Computed values

La₂MnIr₄As₃ (space group C222), substitutional Sb impurity at the As site (4-fold site), 1-in-9 replacement; r2SCAN meta-GGA (remark: not the ground state); unit cell dimension a: 5.952 angstrom; b-axis length: 5.951 angstrom; c-axis length: 10.61 angstrom; average distance from the impurity site to the 4 nearest atoms: 2.646 angstrom; lattice volume change on a per-atom basis: 1.389 %